Crystal & Space group & System & Theory & Remark & Result \\
\hline
Cd2B2O5 & P-1 & - & r2SCAN with HSE06 band edges & only lower bounds & p type limit above valence band 0.80 eV; n type limit below conduction band 0.32 eV \\
intermetallic Fe3NiAl4(104) slab & P4/mmm & Fe3NiAl4-terminated, with Fe3NiAl4 beneath & r2SCAN & - & outer atoms move out from slab middle (Fe) -0.16 Å; outer atoms move out from slab middle (Ni) 0.04 Å \\
SrTaF7 & P21/m & Er on Sr's site & r2SCAN with HSE06 band edges & further charges may be stable & emission width at 300 K (hole capture at charge 0) 0.75 eV \\
Ba2TiOF6 & Cc & (010) surface, ending in F over BaF & r2SCAN & - & filled surface states above valence top 0.20 eV; tensile surface stress averaged over directions 0.4 N/m \\